{"compound": "BiIn3Se(100)", "space_group": "P2_1/m", "system": "film thickness 13.0 Å", "method": "r2SCAN meta-GGA", "remark": "doubtful: it includes the strain energy of another functional's geometry", "surface formation energy [J/m^2]": 0.41}
{"compound": "theta-TaN", "space_group": "P-6m2", "method": "DFT (PBEsol)", "elastic stiffness c33 [GPa]": 859.3, "elastic stiffness c44 [GPa]": 255.5, "Poisson's ratio (Voigt–Reuss–Hill average)": 0.214, "vL (polycrystal) [km s⁻¹]": 6.813, "polycrystalline transverse sound velocity [km s⁻¹]": 4.110, "Debye characteristic temperature from elastic data [K]": 615.4}